Calculated properties

PbGe4O9 (space group C2, no. 5) by r²SCAN → minimum distance from Ge to its nearest neighbors 1.738 Å, maximum distance from Ge to its first-shell neighbors 1.927 Å
ZrTa3Pt2Ge4 (space group Cm) by r²SCAN → minimum distance from Ge to its nearest neighbors 2.394 Å, maximum distance from Ge to its first-shell neighbors 2.943 Å
PdGeSe4 (space group P2/m, no. 10) by r2SCAN+D3(BJ) → minimum distance from Ge to its nearest neighbors 2.510 Å, maximum distance from Ge to its first-shell neighbors 2.555 Å
Ag6Ge2O7 (space group P21) by HSE06 → minimum distance from Ge to its nearest neighbors 1.733 Å, maximum distance from Ge to its first-shell neighbors 1.795 Å
LiScPdGe (space group P-43m, no. 215), -1% biaxial strain in the (111) plane by r²SCAN (remark: doubtful: the cells may differ in a second way, such as a distortion that only some of them made, so their differences needn't come from the stated change) → minimum distance from Ge to its nearest neighbors 2.462 Å, maximum distance from Ge to its first-shell neighbors 2.910 Å
SnGeS2Se2 (space group Cm, no. 8) by HSE06+D3 → minimum distance from Ge to its nearest neighbors 2.432 Å, maximum distance from Ge to its first-shell neighbors 2.546 Å
Ge3Si2C (space group Cm) by r²SCAN → minimum distance from Ge to its nearest neighbors 2.018 Å, maximum distance from Ge to its first-shell neighbors 2.442 Å
A15 Nb3Ge (space group Pm-3n), -0.5% biaxial strain in the (111) plane by r²SCAN (remark: doubtful: the cells may differ in a second way, such as a distortion that only some of them made, so their differences needn't come from the stated change) → minimum distance from Ge to its nearest neighbors 2.866 Å, maximum distance from Ge to its first-shell neighbors 2.882 Å, out-of-plane strain normal to (111) 0.783 %